Computed values

According to PBE, the (11-20) surface of wurtzite InN (P63mc) (5.3 Å film) has an ionization energy of 5.26 eV.
At the PBE+D3(BJ) level, a 2D sheet of HfSSe (P3m1, No. 156) (5 layers) shows a cleavage energy of 0.45 J/m2.
At the PBEsol level, a neutral vacancy on the Pb sublattice in diaboleite (Cl₂CuH₄O₄Pb₂) (26-atom cell) (remark: doubtful) shows a calculated gap between filled and empty levels of 0.052 eV.
At the r2SCAN level, O₄TaV (I-4m2, No. 119) shows a net magnetic moment of 0.33 μB/atom.
According to PBE, the C₂SiTa (11-20) surface (P3m1, No. 156) (9.6 Å film) has a density of states within about 0.2 eV of the Fermi level of 0.293 states/eV per atom.
According to PBE, the rutile O₂V (100) surface (P4₂/mnm, No. 136) (9.1 Å film) has a density of states within about 0.2 eV of the Fermi level of 0.661 states/eV per atom.
According to PBE, C₆Hf₂Si₃Ti (P31m, No. 157) has a density of 6.092 g/cm³, a mean distance to the nearest neighbour of 1.946 Å, a lattice constant a of 5.770 Å, a lattice constant c of 5.305 Å, a mean distance from Hf to its 4 nearest neighbours of 2.132 Å and a mean distance from Ti to its 4 nearest neighbours of 2.007 Å.
At the LDA level, Sb substituting for Si (next to 4 Pd and 4 Pt) in Pt2Pd2GeSi (Cm) (1 in 6) shows a density of states within about 0.4 eV of the Fermi level of 0.289 states/eV per atom.